Computed values

[rev-vdW-DF2] Ru(CH₂CHCH₂)* → Ru* + CH₂CHCH₂* on the Ru(0001) surface (remark: this method puts whole depositions too far uphill): reaction energy E_rxn, non-interacting separate adsorbates = -0.08 eV
[r²SCAN+rVV10] 4-atom Bi cluster on the bare m-HfO₂(-111) surface, most stable of the structures adsorbed flat: closest Bi···Bi contact within the cluster = 2.90 angstrom, shortest distance to a surface O atom = 2.20 angstrom, sum of the Bader charges of the cluster atoms = 0.22 e, total Hirshfeld spin moment of the cluster = 0.0 μ_B, adhesion energy from a single-point free-cluster reference at the supported geometry (positive if bound) = 2.17 eV
[rev-vdW-DF2] Ni(CH₃CH(CH₃)NCHCHNC(CH₃)CH₃) adspecies on the (111) surface of Ni/Si-terminated NiSi: smallest bond length between Ni of the adsorbate and Si of the surface = 2.20 angstrom, minimum Ni-Ni bond length between adsorbate and surface = 2.60 angstrom, smallest bond length between C of the adsorbate and Si of the surface = 1.99 angstrom, smallest bond length between N of the adsorbate and Si of the surface = 1.82 angstrom, largest C-C bond length inside the adsorbate = 1.53 angstrom, maximum C–N bond distance in the adsorbate = 1.52 angstrom
[r²SCAN] β-Ga₂O₃, Al atom occupying a Ga lattice site paired with a Ga vacancy, -3 charge state, on the gallium site with 4 oxygen neighbors between 1.84 and 1.87 Å (remark: such values missed their lab check): initial-state ΔE_B(O 1s) w.r.t. perfect crystal (avg. of 2 atoms at r = 1.9 Å from defect center, lower-valued of 2 site types at this r) = -2.05 eV, mean O 1s BE shift vs. defect-free bulk in the initial-state approximation (4 atoms 1.9 Å from the defect centre, higher-valued of 2 groups at this distance) = -1.90 eV, initial-state chemical shift of the O 1s binding energy with respect to the defect-free host, averaged over 2 atoms located 3.8 Å from the center of the defect = -2.26 eV
[RPBE//rev-vdW-DF2] reaction Ru(dmbd)(CO)3* → Ru(dmbd)(CO)2* + CO* on Al-terminated RuAl(100), dmbd: 2,3-dimethylbutadiene (remark: the reactant is unbound in this method, so this means little): E_a from the adsorbed reactant = 0.85 eV
[r²SCAN+rVV10] borophosphosilicate glass with a 3:2:14 molar ratio of boron to phosphorus to silicon (model composition Si₂₈B₆P₄O₇₅), reaction P-O + HF → P-F + H-O of one molecule with one P-O bond, product of attack on P bonded to 4 O at one representative 1.56 Å bond, leaving O bonded to 1 P and 1 Si, 151° bond angle at that O (remark: the glass is a bond-switching model): P–O distance (attacked atom to leaving atom) = 3.57 angstrom, internuclear distance r between the attacked phosphorus and the fluorine of the attacking molecule = 1.55 angstrom, distance between the attacking molecule's fluorine and the transferring hydrogen = 3.95 angstrom, r(leaving O···transferred H) = 0.99 angstrom
[HSE06 on r²SCAN geometries] amorphous InGaZnO4 (cooled at 3 K/ps), Ga atom (bonded to 4 O; 3.45 Å from the defect) at interstitial H (charge +1; as a hydroxyl; nearest metals Zn at 2.4 Å, Zn at 2.5 Å, In at 2.7 Å, Ga at 2.7 Å and Zn at 2.8 Å) (remark: such values missed their lab check; a learned potential made the glass; includes a lasting rearrangement of the glass; the sign means little, as η is near 1): ⁷¹Ga QCC (C_Q) = 23.7 MHz
[rev-vdW-DF2] CH₃OH* → CH₃O* + H* on Pt(111) (remark: not checked against measurements): reaction energy E_rxn, non-interacting separate adsorbates = 0.49 eV
[r²SCAN on r²SCAN+rVV10 geometries] α-cristobalite SiO2(101) with 4.9 single silanols per nm², surface O atom (bonded to H and Si, and to Al of the adsorbate; 0.1 Å below the adsorbate-free surface's top heavy atom) beside the adsorbed product of the step O-H* + AlMe2(OiPr) → O-AlMe(OiPr)* + CH4, coverage 0.61 per nm² (remark: the product may have lower forms): ground-state q_Bader(O) = -1.52 e, Bader atomic charge q(O) in the core-hole final state, hole charge counted = -1.06 e
[optB88-vdW//rev-vdW-DF2] Zn(acac) adsorbed on Ni(111), acac: acetylacetonate (remark: the same calculation in rev-vdW-DF2 missed its lab check): formation energy referenced to solid Zn and gas-phase CH₄, H₂O and H₂ = 3.51 eV
[binary-encounter-Bethe (BEB) theory on Hartree-Fock orbitals with an ωB97M-V threshold] gaseous HfCpH, name: (cyclopentadienyl)hydridohafnium (remark: not checked against measurements; Hartree-Fock's electronic state may differ from DFT's; a ground state's spin is unsure; spin-contaminated; a structure keeps a stray imaginary mode): k_iz (Maxwellian, T_e = 2 eV) = 1.9e-15 m³/s, k_iz (Maxwellian, T_e = 3 eV) = 9.1e-15 m³/s, k_iz (Maxwellian, T_e = 5 eV) = 3.9e-14 m³/s, k_iz (Maxwellian, T_e = 10 eV) = 1.5e-13 m³/s
[RPBE//rev-vdW-DF2] rhombohedral B4C (R-3m) (remark: not checked against measurements): formation enthalpy at 298 K including harmonic vibrational contributions = -0.033 eV atom⁻¹
[rev-vdW-DF2] cyclo[CCCH₂CH₂CHCCH₂CH]* → CCH₂CH₂CHCCH₂CHC* on Ir(211): r‡(C–C), breaking bond = 1.93 angstrom, ν_imag of the transition state (magnitude, slab frozen) = 526 cm^-1, q_ads(TS), net Bader charge = -0.59 e, ZPE correction to E_a,fwd = -0.06 eV
[rev-vdW-DF2] CH₃CCHC* → CH₂CCHC* + H* on Rh(111) (remark: this method missed its lab check): E_a from the adsorbed reactant = 0.42 eV
[transition-state theory on r²SCAN+rVV10] clean stepped Si(001)-2×1 with rebonded SB steps, reaction SiH4(g) → SiH3* + H* (dissociative adsorption) at the two atoms of the upper terrace's last dimer (bare Si and bare Si), 4.73 nm² surface cell (remark: this method missed its lab check on barriers; the steps were kept buckled, though a level form with spins is lower in some methods): base-10 logarithm of the rate constant (s⁻¹) at 800 °C, with the adsorbed state as the initial state = 9.8, base-10 logarithm of the rate constant (s⁻¹) at 1000 °C, with the adsorbed state as the initial state = 10.1
[scalar-relativistic r²SCAN] Mg + Ba system (two neutral atoms in free space), lowest-lying electronic state obtained: HOMO level at 0.5 Å separation = -2.60 eV, HOMO level at 0.6 Å separation = -3.31 eV, HOMO level at 0.7 Å separation = -3.44 eV, HOMO level at 0.8 Å separation = -3.14 eV, HOMO level at 0.9 Å separation = -3.12 eV, HOMO level at 1 Å separation = -3.06 eV